| formula | space group | functional | result |
|---|---|---|---|
| Mo₂LuRbO₈ | P-3m1, No. 164 | DFT (r2SCAN) | E_hull 15 meV atom⁻¹; cohesive energy of the solid 5.86 eV/atom; mass density 4.14 g/cm³ |
| SnCoPu | P-62m, No. 189 | DFT (r2SCAN) | distance between the nearest cobalt and tin atoms 2.66 Å; distance between the nearest plutonium and cobalt atoms 2.94 Å |